First-principles data

Compound, Symmetry, Case, Method, DOS within ~0.2 eV of EF [states/eV per atom], Fermi velocity averaged over the Fermi surface [10⁵ m/s]
Lu3Al, Pm-3m, on the lattice of La3Al, DFT (PBEsol), 1.013, 3.477